Simulation summary

With DFT-PBEsol, we obtain for the (001) surface of rock-salt CsCl in Fm-3m (3.4 Å film) a mean distance to the nearest neighbour of 3.450 Å, a distance between the film's outermost nuclei of 0.000 Å and a shortest distance between two atoms of 3.450 Å.
Calculations on arsenic replacing bismuth (site 3 of 3) in Bi$_3$Sb$_3$SeTe$_8$ in P1, no. 1 (1 out of 6) with PBE+D3(BJ) yield a lattice constant a of 4.276 Å, a lattice constant b of 10.34 Å, a lattice constant c of 11.28 Å, a mean distance from the doped site to its 6 nearest neighbours of 2.986 Å and a change in volume per atom of -1.360 %.